{"compound": "bare Pt(111)", "system": "ordered monolayer of the phosphonic acid C7H9O3P (R-PO(OH)2 → RPO3H* + ½ H2, R = benzyl)", "method": "BEEF-vdW on rev-vdW-DF2 geometries", "remark": "this kind of calculation missed its lab check; at one density or more, includes a rearrangement of the surface", "packing density with the lowest energy per molecule (out of 3.75, 4.28 and 5) [molecules/nm²]": 3.75}
{"compound": "amorphous HfO2 with 6.7 OH per nm²", "system": "C atom (in a molecule with no bond to the surface; bonded to H, 2 C and Ru; one of 8 alike) of intact adsorbed Ru(EtCp)2, coverage 0.84 per nm²", "method": "PBEsol ΔSCF on r2SCAN+rVV10 geometries", "remark": "not checked against measurements; one small patch, and a learned potential made the glass", "core-level C 1s binding-energy shift (relative to C bonded to H, 2 C and Ru in gaseous Ru(EtCp)2, a mean over 8 such atoms) [eV]": -0.73}
{"compound": "amorphous Ga-Zn oxide (Ga:Zn = 5:1)", "system": "Ga atom (with a share of the trapped electrons; neighbours O at 1.85, 1.91 and 1.97 Å; nearest metal Ga at 2.40 Å; 1.56 Å from the defect) at an O vacancy with one H 2.2 Å away (charge -1; as H on metal; the missing O was bonded to 2 Ga and 1 Zn; the metals nearest to the vacant site are Ga at 1.4 Å, Ga at 1.6 Å, Zn at 2.4 Å, Ga at 2.7 Å and Zn at 3.1 Å)", "method": "r2SCAN meta-GGA", "remark": "not checked against measurements; a learned potential made the glass; metals trap two of the electrons; without the cell's charged background, about 0.2 eV higher per unit of positive charge; with the core hole its sign may differ", "initial-state Ga 1s binding-energy shift (relative to its element's mean in the defect-free film) [eV]": -0.14, "initial-state Ga 1s binding-energy shift (relative to the same atom without the defect) [eV]": -0.01}
{"compound": "second intermediate in the aqueous cleavage of the Si-N bond of SiCl(OH)2-NHSiH3 (a cluster model of nitride with leftover Cl) by HO2⁻ (keeping its O-O bond)", "system": "3 further explicit waters, etchant at 1 mol/L, associative path; at this point: adduct", "method": "ωB97M-V/SMD//B3LYP-D4", "Si-N Wiberg bond order (bond to the leaving group)": 0.47, "intrinsic atomic orbital charge on the central Si [e]": 1.73, "intrinsic atomic orbital charge on the leaving N [e]": -0.97}
{"compound": "clean AlAs(110)", "system": "reaction Sb(CH3)3(g) → Sb(CH3)2* + CH3* (dissociative adsorption; Sb(CH3)2 goes to the As atom and CH3 to the Al atom) at two bonded surface atoms (bare Al and bare As), 1.36 nm² cell", "method": "RPBE//r2SCAN+rVV10", "remark": "r2SCAN+rVV10 missed its lab check on barriers; a higher saddle may lie on the way", "activation barrier (from the adsorbed state) [eV]": 1.52, "transition-state energy (relative to the separated reactants) [eV]": 1.17, "reverse barrier [eV]": 1.66}
{"compound": "AlCl3 on Al/Ni-terminated NiAl(110) with 1.2 iPr-dad nm⁻² preadsorbed", "system": "1.64 nm² cell, iPr-dad: 1,4-diisopropyl-1,4-diazabutadiene", "method": "optB88-vdW//rev-vdW-DF2", "remark": "the same calculation in rev-vdW-DF2 missed its lab check on clean surfaces; the clean surface's cell may differ in width", "change in adsorption energy from the clean surface (positive if weaker) [eV]": -0.48}
{"compound": "amorphous InGaZnO4 with 6.9 OH/nm²", "system": "band of the antisymmetric deformation of CH3 bonded to Sn (4 modes per cell) at the reacting site after the step O-SnMe3* + H2O → O-SnMe2(OH)* + CH4 (earlier: SnMe4 binds at O-H and loses Me as CH4), 1.2 nm² supercell", "method": "r2SCAN+rVV10", "remark": "such values missed their lab check in r2SCAN+rVV10; one small patch, and a learned potential made the glass; the product may have lower forms", "harmonic wavenumber (intensity-weighted mean) [cm-1]": 1442, "harmonic wavenumber with D in place of H [cm-1]": 1043}
{"compound": "quartz (SiO2)", "space_group": "P3221", "system": "C_O-Li_i associate, overall spin moment 1 μB when the defect charge is +2, 2 μB when it is +1, metastable arrangement when it is +2", "method": "r2SCAN meta-GGA", "remark": "one charge is never the lowest (negative U); it has rearranged away from the named sites; the pair isn't bound at some charges", "mass-weighted displacement ΔQ between the charge states (+2/+1) [amu^½ Å]": 5.83, "largest displacement of an atom between the charge states (+2/+1) [Å]": 1.74}
{"compound": "cubic Al2Pt", "space_group": "Fm-3m", "system": "P at a vacancy trap on the Al sublattice, P adjacent to 4 Pt and 6 Al", "method": "PBEsol on rescaled r2SCAN geometries", "remark": "not checked against measurements; the lowest interstitial has a host atom off its site, which may take a high barrier to reach; in the undisturbed crystal it would dissolve less, bind to vacancies much more strongly and perhaps move faster", "binding energy of interstitial P to the vacancy (positive if they attract, without zero-point energy) [eV]": 1.61, "binding energy of interstitial P to the vacancy (positive if they attract, with zero-point energy from r2SCAN) [eV]": 1.61}
{"compound": "wurtzite InN", "space_group": "P63mc", "system": "B on In's site, charge +1, 1 unpaired electron, B relaxed off the site, no free-carrier scattering, 1e20 defects/cm³", "method": "PBEsol (partly with r2SCAN force constants) + T-matrix and Boltzmann transport", "remark": "the same calculation in r2SCAN missed its lab check on dopants that give free carriers; the defect's scattering is probably a little low; leaves out scattering by the defect's spin or reorientation; from a small supercell, whose images affect the defect strongly; the host's gap nearly or wholly closes in this functional; sensitive to a small gap between the defect's levels", "lattice thermal conductivity at 300 K (perpendicular to c) [W/(m K)]": 38.9, "lattice thermal conductivity at 300 K (along c) [W/(m K)]": 45.2}
{"compound": "CH2OH on Cl-precovered Mo(321) (7.2 Cl/nm²)", "system": "1.11 nm² surface supercell", "method": "rev-vdW-DF2", "net Bader charge on the adsorbate [e]": -0.32, "work function change on adsorption [eV]": -0.30, "highest harmonic wavenumber of the adsorbate [cm-1]": 3527}
{"compound": "In_Al at the 180° (21-30) domain wall in wurtzite AlN", "system": "IDB* inversion domain boundary, kinks every 2½ unit cells, wall step by motion of these kinks, defect charge 0, 1 defect per 123 Å² of wall", "method": "r2SCAN on r2SCAN+rVV10 geometries", "remark": "not checked against measurements", "binding energy to the wall (positive if they attract) [eV]": 0.026, "size of its energy difference between the two domains [eV]": 0.000}
{"compound": "tetragonal Ta", "space_group": "P42/mnm", "system": "C_i, energetically favored site, carbon surrounded by 7 Ta, supplied by CH4 decomposition giving off H2", "method": "r2SCAN meta-GGA", "remark": "this method missed its lab check on heats of solution", "solution energy (without zero-point energy) [eV]": 0.48, "solution energy (with zero-point energy) [eV]": -0.09}
{"compound": "H-terminated Si0.5Ge0.5(100)-(2×1) with one H per dimer atom", "system": "reaction Si-H* + Si2Cl6 → Si-Si(SiCl3)Cl2* + HCl (ligand exchange on a hydrogen-ended surface; SiCl3 = trichlorosilyl), surface cell area 1.22 nm²", "method": "HSE06-D3(BJ)//r2SCAN+rVV10", "remark": "not checked against measurements; one random arrangement of the alloy", "activation barrier (from the adsorbed state) [eV]": 1.83, "transition-state energy (relative to the separated reactants) [eV]": 1.10, "reverse barrier (from the adsorbed products) [eV]": 1.15, "overall barrier (largest rise from any state to a later one, desorption included) [eV]": 1.83}
{"compound": "WBr5 + 5/4 SiH4 → W + 5/4 SiBr4 + 5/2 H2 (solid W, all other species gaseous)", "method": "ωB97M-V with measured sublimation enthalpies", "remark": "this method missed its lab check", "reaction enthalpy at 298 K [eV]": -3.89}
{"compound": "reaction 3 MoO2Br2(g) + 8 NH3(g) → MoN(s) + 2 MoOBr3(g) + 8 H2(g) + 7/2 N2(g) + 4 H2O(g)", "method": "rev-vdW-DF2", "remark": "this method missed its lab check, putting depositions too far uphill", "electronic reaction energy [eV]": 6.12, "reaction free energy with each gas at 1 bar (200 °C) [eV]": 0.58, "reaction free energy with each gas at 1 bar (300 °C) [eV]": -0.22, "reaction free energy with each gas at 1 bar (400 °C) [eV]": -1.04}
{"compound": "Si2H6* → SiH3SiH2* + H* on Ru(0001) precovered with 5.9 Cl/nm²", "system": "1.02 nm² surface supercell", "method": "harmonic transition-state theory on r2SCAN+rVV10//rev-vdW-DF2", "remark": "the same calculation in rev-vdW-DF2 missed its lab check on clean surfaces' barriers", "log10 of the reaction probability per collision from the gas (300 °C, if the layer doesn't block it)": 0.0}
{"compound": "amorphous indium gallium zinc oxide with an atomic ratio of In:Ga:Zn = 2:1:1", "system": "O atom (bonded to 1 In, 2 Ga and 1 Zn at 1.92 to 2.29 Å), undefected host, quenched structure no. 8", "method": "HSE06 on r2SCAN geometries", "remark": "such values missed their lab check; a learned potential made the glass", "quadrupole coupling C_Q of ¹⁷O [MHz]": -1.45}
{"compound": "gaseous BMe(NMe2)2", "system": "name: bis(dimethylamino)(methyl)borane", "method": "binary-encounter-Bethe (BEB) theory on G0W0 levels//ωB97X-D3(BJ)", "remark": "this method missed its lab check", "peak total electron-impact ionization cross section [Å²]": 22.5}
{"compound": "wurtzite AlN", "space_group": "P63mc", "system": "Ru on Al's site, charge -2, spin 3/2, about C3v symmetry, nucleus: Al with 4 N at 1.81 to 1.92 Å, 3.1 Å from the atom with the most spin, mean of 6 alike", "method": "PBEsol on HSE06 geometries", "quadrupole coupling eQVzz/h of ²⁷Al [MHz]": -6.83, "net spin on the atom (in its Voronoi cell) [electrons]": 0.028}
{"compound": "Mg3CdTe4", "space_group": "P-43m", "system": "Sn on Cd's site, an ordered alloy", "method": "DD-RSH-CAM", "highest stable charge [e]": 2, "lowest stable charge [e]": -1}
{"compound": "bare (001) surface of the monoclinic polymorph of ZrO2", "system": "ordered monolayer of the phosphonic acid C10H6F17O3P (R-PO(OH)2 → RPO3H* + H*, R = 1H,1H,2H,2H-perfluorodecyl, H* on a surface anion)", "method": "r2SCAN+rVV10 on rev-vdW-DF2 geometries", "remark": "this kind of calculation missed its lab check; at one density or more, protons moved, so the layer isn't quite the equation's product; at one density or more, includes a rearrangement of the surface; at one density or more, the reference surface relaxed to a lower form", "packing density with the lowest energy per molecule (out of 1.86, 2.48 and 3.73) [molecules/nm²]": 1.86}
{"compound": "isolated V adatom on the clean p(2×2) buckled-dimer Si(100) surface", "method": "r2SCAN+rVV10", "remark": "the adatom is metastable, as it's lower once it enters or rearranges the surface; it lies within the top layers, so is no ordinary adatom; functionals disagree on its spin", "distance to the nearest Si atom (at its lowest site) [Å]": 2.35, "height above the clean surface's outermost atom (at its lowest site) [Å]": 0.19, "Bader charge (at its lowest site) [e]": 0.91, "magnitude of its Hirshfeld spin moment (at its lowest site) [μB]": 1.56}
{"compound": "amorphous In-Ga oxide (In:Ga = 3:1)", "system": "H atom (neighbours Ga at 1.55 Å (which has 3 O), In at 2.41 Å (5 O); nearest O at 2.61 and 2.65 Å) at an O vacancy holding two H (charge 0; as two H on metals; the missing O was bonded to 2 In and 2 Ga; nearest metals Ga at 1.8 Å, In at 2.3 Å, Ga at 2.5 Å, In at 2.6 Å and Ga at 3.5 Å)", "method": "LAK on r2SCAN geometries", "remark": "such values missed their lab check, which had only other elements; a learned potential made the glass", "quadrupole coupling C_Q of ²H [MHz]": 0.084, "field-gradient asymmetry η": 0.13}